{"formula": "bixbyite In₂O₃", "sg": "Ia-3", "case": "aluminum substitutional on indium (Al_In), defect charge 0, at the In position coordinated by 6 oxygen atoms at 2.18 Å", "xc": "r²SCAN", "remark": "such values missed their lab check, which had only other elements", "mean initial-state In 3d binding energy shift of 6 atoms at 3.3 Å from the defect centre, relative to the pristine crystal [eV]": 0.03, "mean initial-state In 3d binding energy shift of 3 atoms at 3.8 Å from the defect centre, relative to the pristine crystal [eV]": 0.02, "initial-state In 3d core-level binding energy shift relative to the pristine crystal for an atom 5.1 Å from the defect center [eV]": 0.04}